Relaxed structures from a DFT study of interstitial Cu at the Ga core of the 30° Shockley partial in GaSb (F-43m)

They can include metastable forms and reference structures, such as a clean host or a free molecule. Learned potentials proposed many of the starting structures, and made any amorphous part.

The defect in the dipole's cell (CuGa288Sb288, charge -3), relaxed in r2SCAN:
577
Lattice="23.1983 -21.2788 1.0439 21.9976 21.2788 -0.9209 0 0 17.3492" pbc="T T T"
Sb 13.518 10.18 -0.392
Ga 31.07 11.066 -0.308
Sb 18.607 6.632 -0.191
Sb 26.135 6.612 -0.164
Ga 21.117 7.506 -0.157
Ga 28.628 7.499 -0.225
Sb 21.088 10.162 -0.171
Sb 28.59 10.151 -0.225
Ga 23.593 11.042 -0.167
Ga 16.041 11.056 -0.245
Sb 16.069 13.721 -0.22
Ga 26.091 14.587 -0.162
Sb 23.724 3.077 -0.071
Ga 18.677 3.976 -0.11
Ga 26.224 3.955 -0.105
Sb 23.593 13.699 -0.13
Ga 18.591 14.596 -0.142
Sb 26.119 17.242 -0.081
Sb 18.656 17.254 -0.052
Ga 21.175 18.152 -0.023
Sb 21.347 -0.453 0.079
Ga 16.46 0.446 0.074
Ga 23.841 0.421 0.053
Sb 19.006 -3.989 0.234
Sb 14.017 -0.487 0.176
Ga 14.038 -3.145 0.323
Ga 29.062 -3.01 0.258
Sb 34.208 -3.858 0.42
Ga 11.607 -6.823 0.509
Ga 34.206 -6.543 0.525
Sb 11.624 -4.211 0.519
Sb 9.076 -7.582 0.644
Ga 6.606 -3.131 0.777
Ga 36.749 -3.034 0.934
Sb 6.644 -0.456 0.936
Ga 4.207 0.478 1.041
Sb 44.585 -0.461 1.177
Ga 42.106 0.442 1.241
Sb 4.552 3.118 1.28
Ga 7.109 3.984 1.347
Sb 36.904 -0.381 1.43
Sb 7.177 6.646 1.462
Ga 37.298 4.045 1.62
Sb 37.343 6.687 1.659
Ga 9.716 7.505 1.68
Ga 12.255 11.105 1.747
Sb 12.365 3.037 1.842
Sb 34.807 3.225 1.845
Ga 32.345 7.575 1.81
Sb 32.336 10.212 1.837
Ga 29.984 3.952 1.932
Sb 14.81 6.63 1.866
Sb 29.886 6.616 1.929
Sb 17.312 10.174 1.936
Sb 10.361 -0.67 2.019
Ga 14.865 3.969 1.974
Sb 22.378 6.618 2.019
Ga 17.327 7.513 1.963
Ga 24.88 7.496 2.004
Sb 24.843 10.152 1.997
Ga 19.826 11.05 1.995
Ga 27.339 11.034 1.952
Sb 19.841 13.709 2.029
Sb 27.33 13.686 1.986
Ga 22.349 14.594 2.049
Sb 32.485 -0.434 2.07
Ga 27.668 0.401 2.087
Sb 19.951 3.087 2.08
Sb 27.49 3.068 2.057
Ga 22.454 3.963 2.083
Sb 22.4 17.251 2.137
Ga 24.905 18.151 2.116
Sb 25.156 -0.453 2.204
Ga 20.102 0.438 2.249
Ga 22.749 -17.27 2.336
Sb 17.614 -0.452 2.301
Ga 12.735 0.438 2.294
Sb 20.246 -18.171 2.377
Sb 22.825 -14.614 2.421
Ga 25.338 -13.726 2.429
Ga 22.831 -6.642 2.435
Sb 22.774 -3.989 2.37
Sb 30.369 -3.958 2.45
Ga 17.754 -3.105 2.404
Ga 25.277 -3.104 2.363
Ga 17.837 -13.715 2.495
Sb 17.848 -11.065 2.522
Sb 25.367 -11.068 2.461
Ga 20.346 -10.18 2.47
Ga 27.884 -10.181 2.506
Sb 20.329 -7.527 2.457
Sb 27.883 -7.522 2.48
Ga 15.314 -6.662 2.547
Sb 15.274 -4.012 2.499
Ga 32.883 -3.009 2.546
Ga 30.397 -6.613 2.562
Ga 10.335 -3.257 2.627
Sb 32.941 -11.093 2.669
Ga 12.845 -10.218 2.666
Sb 12.832 -7.577 2.702
Sb 35.475 -7.494 2.728
Ga 7.823 -6.713 2.831
Ga 34.767 0.687 2.792
Sb 7.84 -4.072 2.891
Ga 38.006 -6.646 2.981
Ga 8.099 0.457 2.996
Sb 38.061 -3.983 3.071
Ga 40.609 -3.128 3.172
Sb 3.045 -0.461 3.215
Ga 0.571 0.452 3.279
Sb 40.885 -0.473 3.4
Ga 38.415 0.392 3.518
Sb 8.42 3.074 3.501
Sb 38.522 3.084 3.734
Ga 36.102 7.556 3.85
Ga 10.991 3.88 3.937
Sb 10.991 6.573 3.88
Sb 13.518 10.18 3.944
Ga 33.598 4.164 4.018
Sb 33.582 6.775 3.984
Ga 13.51 7.5 4.008
Ga 31.085 11.062 4.029
Sb 31.189 3.086 4.137
Sb 18.6 6.625 4.147
Ga 28.636 7.509 4.1
Sb 28.596 10.163 4.11
Ga 16.038 11.061 4.093
Sb 16.061 13.729 4.12
Sb 16.156 3.086 4.184
Ga 18.669 3.967 4.23
Ga 26.221 3.957 4.211
Sb 26.144 6.616 4.169
Ga 21.111 7.503 4.179
Sb 21.088 10.161 4.164
Ga 23.594 11.045 4.169
Sb 23.604 13.704 4.204
Ga 18.583 14.596 4.202
Ga 26.106 14.593 4.173
Ga 31.293 0.402 4.279
Sb 23.726 3.081 4.258
Sb 18.64 17.254 4.299
Sb 26.155 17.253 4.252
Ga 21.157 18.149 4.322
Sb 21.401 -0.454 4.4
Sb 28.811 -0.451 4.361
Ga 16.293 0.442 4.441
Ga 23.891 0.428 4.361
Sb 23.984 -18.165 4.495
Ga 26.506 -17.266 4.504
Ga 21.512 -3.106 4.53
Ga 19.005 -17.276 4.568
Sb 19.076 -14.618 4.643
Sb 26.59 -14.609 4.599
Ga 21.576 -13.727 4.601
Sb 21.597 -11.07 4.634
Ga 24.104 -10.184 4.627
Sb 24.091 -7.528 4.612
Ga 19.075 -6.647 4.628
Ga 26.603 -6.645 4.635
Sb 19.02 -3.995 4.568
Sb 26.552 -3.992 4.555
Ga 29.063 -3.092 4.585
Sb 13.797 -0.484 4.567
Ga 29.117 -13.727 4.666
Sb 29.156 -11.062 4.687
Ga 16.6 -10.185 4.704
Sb 16.582 -7.538 4.699
Ga 14.012 -3.127 4.665
Sb 14.114 -11.089 4.799
Ga 31.683 -10.172 4.813
Sb 31.699 -7.496 4.753
Sb 34.256 -3.889 4.765
Ga 11.544 -6.648 4.857
Ga 34.224 -6.568 4.869
Sb 11.522 -3.981 4.872
Sb 9.068 -7.572 4.984
Ga 6.665 -3.142 5.106
Sb 6.91 -0.479 5.212
Ga 36.813 -3.089 5.258
Ga 4.41 0.452 5.333
Ga 34.893 0.7 5.279
Sb 44.512 -0.462 5.55
Ga 42.035 0.445 5.63
Sb 4.579 3.109 5.609
Sb 37.188 -0.468 5.709
Ga 7.122 3.977 5.669
Sb 7.188 6.642 5.788
Ga 37.336 4.059 5.925
Sb 37.357 6.697 5.996
Ga 9.723 7.501 6.012
Sb 34.864 3.214 6.104
Ga 12.257 11.094 6.089
Sb 12.326 3.022 6.194
Sb 14.8 6.615 6.207
Ga 32.343 7.577 6.185
Sb 32.333 10.213 6.19
Ga 14.845 3.948 6.32
Ga 29.935 3.978 6.292
Sb 29.874 6.635 6.27
Ga 17.319 7.504 6.301
Ga 24.88 7.495 6.336
Sb 17.311 10.167 6.269
Sb 24.841 10.15 6.333
Ga 19.826 11.044 6.331
Ga 27.337 11.03 6.29
Sb 27.323 13.68 6.331
Sb 32.721 -0.393 6.403
Sb 19.955 3.087 6.413
Sb 27.454 3.082 6.401
Ga 22.456 3.964 6.417
Sb 22.378 6.619 6.353
Sb 19.847 13.703 6.362
Ga 22.355 14.592 6.382
Ga 24.917 18.157 6.439
Ga 20.125 0.437 6.541
Ga 27.581 0.425 6.528
Sb 22.412 17.25 6.464
Sb 17.643 -0.459 6.571
Sb 25.098 -0.46 6.57
Sb 20.236 -18.169 6.719
Ga 22.742 -17.268 6.678
Sb 22.77 -3.992 6.712
Ga 17.756 -3.11 6.728
Ga 25.273 -3.111 6.706
Sb 22.821 -14.612 6.761
Ga 17.849 -13.708 6.828
Ga 25.333 -13.719 6.768
Sb 25.368 -11.062 6.798
Ga 20.349 -10.178 6.81
Ga 27.887 -10.178 6.846
Sb 20.326 -7.526 6.8
Sb 27.889 -7.517 6.817
Ga 22.829 -6.644 6.777
Sb 15.277 -4.018 6.818
Sb 30.375 -3.955 6.793
Ga 32.894 -3.025 6.847
Ga 12.576 0.428 6.791
Sb 17.851 -11.06 6.863
Ga 15.319 -6.668 6.872
Ga 30.409 -6.618 6.896
Sb 32.943 -11.099 7.007
Ga 12.843 -10.224 6.967
Sb 12.836 -7.585 6.966
Sb 35.477 -7.508 7.077
Ga 7.815 -6.722 7.177
Ga 10.303 -3.252 7.15
Ga 38.004 -6.654 7.334
Sb 7.815 -4.084 7.265
Sb 38.051 -3.991 7.445
Ga 40.591 -3.12 7.524
Sb 3.102 -0.453 7.477
Ga 7.928 0.479 7.501
Ga 0.627 0.453 7.561
Sb 10.288 -0.663 7.766
Sb 40.781 -0.457 7.795
Sb 8.382 3.089 7.856
Ga 38.297 0.472 7.95
Sb 38.506 3.134 8.087
Sb 10.983 6.576 8.223
Ga 36.099 7.564 8.186
Ga 10.97 3.887 8.287
Ga 33.628 4.022 8.315
Sb 33.612 6.676 8.311
Ga 13.506 7.495 8.346
Sb 13.521 10.171 8.281
Ga 28.621 7.501 8.449
Sb 28.588 10.153 8.449
Ga 16.043 11.05 8.43
Ga 31.07 11.065 8.369
Ga 31.386 0.471 8.528
Sb 16.175 3.083 8.518
Sb 31.167 3.118 8.474
Sb 18.607 6.631 8.484
Sb 26.128 6.616 8.51
Ga 21.117 7.505 8.517
Sb 21.087 10.162 8.503
Ga 23.593 11.041 8.508
Sb 16.074 13.715 8.456
Sb 23.593 13.699 8.545
Ga 18.595 14.593 8.533
Ga 26.09 14.587 8.513
Sb 23.71 3.078 8.601
Ga 18.678 3.976 8.564
Ga 26.204 3.962 8.568
Sb 26.119 17.242 8.594
Sb 18.661 17.251 8.625
Sb 21.337 -0.456 8.75
Sb 28.896 -0.446 8.68
Ga 16.461 0.445 8.749
Ga 23.826 0.424 8.721
Ga 21.18 18.151 8.652
Sb 23.995 -18.164 8.825
Ga 26.516 -17.267 8.831
Ga 19.008 -17.273 8.913
Sb 26.594 -14.61 8.928
Ga 21.574 -13.726 8.941
Sb 24.097 -7.527 8.949
Sb 19.004 -3.992 8.908
Sb 26.555 -3.987 8.894
Ga 21.499 -3.107 8.869
Ga 29.067 -3.095 8.928
Sb 14.017 -0.488 8.851
Sb 19.073 -14.615 8.984
Ga 29.123 -13.737 8.997
Sb 21.6 -11.07 8.972
Sb 29.156 -11.07 9.023
Ga 16.589 -10.189 9.042
Ga 24.107 -10.183 8.967
Sb 16.565 -7.538 9.04
Ga 19.06 -6.645 8.969
Ga 26.61 -6.643 8.972
Ga 14.038 -3.146 8.998
Sb 14.09 -11.066 9.137
Sb 31.692 -7.501 9.095
Sb 34.23 -3.884 9.101
Ga 31.681 -10.178 9.15
Ga 11.606 -6.824 9.184
Ga 34.213 -6.567 9.204
Sb 11.624 -4.212 9.193
Sb 9.076 -7.583 9.32
Ga 6.605 -3.129 9.452
Ga 36.772 -3.045 9.608
Sb 6.644 -0.456 9.612
Ga 4.207 0.478 9.718
Sb 44.596 -0.463 9.856
Ga 42.121 0.441 9.924
Sb 4.551 3.117 9.956
Ga 7.108 3.982 10.022
Sb 36.943 -0.398 10.076
Sb 7.176 6.644 10.137
Ga 37.307 4.049 10.297
Sb 37.346 6.689 10.335
Ga 9.715 7.502 10.355
Ga 12.258 11.089 10.421
Sb 12.365 3.037 10.517
Sb 34.822 3.224 10.504
Sb 14.81 6.628 10.542
Ga 32.352 7.562 10.485
Sb 32.335 10.202 10.509
Ga 14.866 3.968 10.65
Sb 29.878 6.633 10.609
Ga 17.327 7.511 10.639
Sb 17.313 10.172 10.613
Ga 27.339 11.034 10.629
Sb 10.362 -0.671 10.694
Sb 32.52 -0.442 10.748
Sb 27.459 3.082 10.741
Ga 29.941 3.977 10.673
Sb 22.376 6.618 10.695
Ga 24.878 7.495 10.685
Sb 24.842 10.151 10.673
Ga 19.827 11.048 10.671
Sb 19.841 13.707 10.706
Sb 27.33 13.685 10.661
Ga 22.35 14.593 10.725
Ga 27.606 0.426 10.839
Sb 19.95 3.086 10.756
Ga 22.452 3.962 10.766
Sb 22.401 17.25 10.815
Ga 24.905 18.15 10.792
Sb 25.117 -0.46 10.882
Ga 20.103 0.437 10.928
Ga 22.751 -17.27 11.012
Sb 22.77 -3.992 11.045
Ga 25.274 -3.111 11.047
Sb 17.614 -0.453 10.977
Ga 12.736 0.438 10.969
Sb 20.25 -18.172 11.055
Sb 22.826 -14.615 11.097
Ga 25.338 -13.728 11.104
Sb 25.366 -11.07 11.136
Ga 20.347 -10.181 11.144
Sb 20.327 -7.528 11.131
Ga 22.83 -6.644 11.111
Sb 30.349 -3.976 11.142
Ga 17.754 -3.106 11.079
Ga 17.839 -13.713 11.169
Sb 17.848 -11.064 11.197
Ga 27.883 -10.187 11.182
Sb 27.878 -7.528 11.158
Ga 15.313 -6.665 11.222
Ga 30.395 -6.635 11.24
Sb 15.273 -4.013 11.173
Ga 32.86 -3.056 11.195
Sb 32.941 -11.098 11.345
Ga 12.843 -10.222 11.341
Ga 10.335 -3.257 11.301
Ga 34.807 0.703 11.295
Sb 12.831 -7.58 11.376
Sb 35.483 -7.514 11.402
Ga 7.822 -6.712 11.505
Sb 7.84 -4.071 11.566
Ga 38.01 -6.656 11.656
Ga 8.099 0.457 11.671
Sb 38.066 -3.995 11.751
Ga 40.61 -3.13 11.847
Sb 3.045 -0.462 11.894
Ga 0.571 0.451 11.961
Sb 40.879 -0.474 12.073
Ga 38.408 0.386 12.187
Sb 8.42 3.073 12.176
Sb 38.52 3.077 12.412
Ga 36.098 7.552 12.525
Ga 10.991 3.88 12.613
Sb 10.991 6.572 12.555
Sb 13.518 10.178 12.622
Ga 33.609 4.148 12.672
Sb 33.581 6.762 12.662
Ga 13.511 7.499 12.684
Ga 31.086 11.061 12.7
Sb 31.187 3.091 12.825
Sb 18.6 6.624 12.824
Sb 26.143 6.614 12.849
Ga 28.635 7.51 12.793
Sb 21.088 10.161 12.84
Sb 28.596 10.163 12.786
Ga 23.594 11.044 12.846
Ga 16.038 11.06 12.77
Sb 16.06 13.728 12.799
Ga 26.106 14.593 12.849
Ga 31.234 0.409 12.886
Sb 16.156 3.087 12.861
Sb 23.725 3.08 12.941
Ga 18.67 3.967 12.908
Ga 26.221 3.956 12.924
Ga 21.111 7.502 12.858
Sb 23.604 13.703 12.88
Ga 18.582 14.596 12.878
Sb 26.155 17.252 12.927
Sb 18.638 17.254 12.976
Ga 21.154 18.15 12.998
Sb 21.401 -0.454 13.081
Sb 28.773 -0.453 13.065
Ga 16.295 0.443 13.117
Ga 23.891 0.427 13.062
Sb 23.983 -18.165 13.172
Ga 19.001 -17.279 13.243
Ga 26.505 -17.266 13.18
Sb 19.019 -3.996 13.243
Sb 26.544 -3.995 13.239
Ga 21.512 -3.106 13.208
Sb 13.798 -0.484 13.242
Sb 19.073 -14.621 13.318
Sb 26.589 -14.61 13.275
Ga 21.573 -13.729 13.276
Ga 29.116 -13.728 13.341
Sb 21.594 -11.072 13.309
Ga 24.102 -10.186 13.303
Sb 24.088 -7.531 13.288
Ga 19.074 -6.648 13.304
Ga 26.599 -6.649 13.313
Ga 14.012 -3.127 13.34
Ga 29.052 -3.094 13.279
Sb 29.154 -11.064 13.362
Ga 16.599 -10.188 13.379
Sb 16.581 -7.54 13.373
Sb 31.697 -7.5 13.433
Sb 34.252 -3.901 13.42
Sb 14.113 -11.092 13.474
Ga 31.681 -10.175 13.488
Ga 11.544 -6.649 13.531
Ga 34.225 -6.576 13.529
Sb 11.522 -3.981 13.546
Sb 9.068 -7.572 13.656
Ga 6.665 -3.143 13.781
Ga 34.809 0.627 13.799
Ga 36.807 -3.081 13.924
Sb 6.91 -0.479 13.887
Ga 4.411 0.452 14.01
Sb 44.5 -0.461 14.227
Ga 42.019 0.443 14.308
Sb 4.579 3.109 14.284
Ga 7.122 3.977 14.344
Sb 37.139 -0.455 14.361
Sb 7.188 6.642 14.463
Ga 37.301 4.032 14.596
Sb 37.345 6.677 14.668
Ga 9.723 7.503 14.687
Sb 34.834 3.155 14.776
Ga 12.254 11.102 14.763
Sb 12.326 3.022 14.869
Sb 14.799 6.617 14.884
Ga 32.339 7.583 14.855
Sb 17.31 10.168 14.946
Sb 32.334 10.217 14.861
Sb 32.626 -0.416 14.995
Ga 14.844 3.95 14.997
Ga 29.973 3.962 15.026
Sb 22.38 6.617 15.03
Sb 29.88 6.622 14.95
Ga 17.318 7.505 14.977
Ga 24.881 7.495 15.018
Sb 24.841 10.149 15.008
Ga 19.826 11.045 15.007
Ga 27.338 11.03 14.968
Sb 19.846 13.704 15.038
Sb 27.324 13.68 15.006
Sb 19.957 3.087 15.09
Sb 27.481 3.065 15.087
Ga 22.458 3.962 15.101
Ga 22.354 14.593 15.057
Sb 22.41 17.251 15.139
Ga 24.915 18.157 15.114
Sb 17.645 -0.458 15.247
Ga 20.126 0.437 15.223
Sb 25.123 -0.457 15.258
Ga 27.624 0.403 15.303
Sb 20.23 -18.171 15.396
Ga 22.738 -17.27 15.354
Sb 22.818 -14.614 15.436
Ga 25.33 -13.72 15.443
Sb 22.77 -3.992 15.389
Ga 17.757 -3.109 15.403
Ga 25.272 -3.107 15.395
Ga 17.837 -13.72 15.501
Sb 17.847 -11.068 15.537
Sb 25.365 -11.064 15.473
Ga 20.345 -10.183 15.485
Ga 27.884 -10.179 15.521
Sb 20.325 -7.529 15.475
Sb 27.885 -7.52 15.494
Ga 15.32 -6.667 15.546
Ga 22.827 -6.645 15.454
Sb 15.278 -4.017 15.493
Sb 30.361 -3.951 15.484
Ga 32.878 -3.021 15.481
Ga 12.576 0.428 15.465
Ga 12.845 -10.222 15.641
Sb 12.837 -7.583 15.64
Ga 30.402 -6.61 15.57
Sb 32.942 -11.097 15.682
Sb 35.47 -7.499 15.75
Ga 10.303 -3.252 15.824
Ga 7.816 -6.723 15.851
Sb 7.815 -4.085 15.939
Ga 37.997 -6.645 16.008
Sb 38.038 -3.981 16.119
Ga 40.579 -3.119 16.197
Sb 3.099 -0.453 16.151
Ga 0.622 0.453 16.235
Ga 7.929 0.48 16.175
Sb 10.288 -0.663 16.44
Sb 40.746 -0.455 16.468
Sb 8.383 3.09 16.53
Ga 38.25 0.472 16.621
Sb 38.489 3.132 16.759
Sb 10.983 6.578 16.897
Ga 36.114 7.581 16.857
Ga 10.97 3.889 16.962
Ga 33.576 4.083 16.988
Sb 33.625 6.722 16.985
Ga 13.505 7.502 17.022
Ga 34.17 0.885 17.126
Sb 31.212 2.988 17.139
Cu 31.56 0.467 17.184
Sb 16.175 3.083 17.193
Sb 29.117 -0.372 17.361
Sb 23.994 -18.164 17.499
Ga 26.515 -17.266 17.506
Ga 21.501 -3.104 17.545
Ga 18.996 -17.276 17.587
Sb 26.594 -14.609 17.602
Ga 21.57 -13.728 17.615
Sb 21.598 -11.071 17.646
Ga 24.105 -10.181 17.641
Sb 24.099 -7.526 17.624
Ga 19.063 -6.641 17.643
Ga 26.61 -6.632 17.647
Sb 26.571 -3.978 17.571
Sb 19.067 -14.618 17.658
Ga 29.123 -13.735 17.672
Sb 29.157 -11.067 17.697
Ga 16.595 -10.18 17.716
Sb 16.569 -7.532 17.714
Sb 14.099 -11.053 17.811
Ga 31.681 -10.17 17.824
Sb 31.69 -7.493 17.768
